Calculations on MgCrTeO6 [P-31c, no. 163] with r²SCAN yield a ρλ product along the least favorable axis of 60.0 ×10⁻¹⁶ Ω m² and a spin polarization of the current of 100 %.

Calculations on Y5Ge2O12 [C2/m] with r²SCAN yield a ρλ product along the least favorable axis of 102 ×10⁻¹⁶ Ω m² and a spin polarization of the current of -100 %.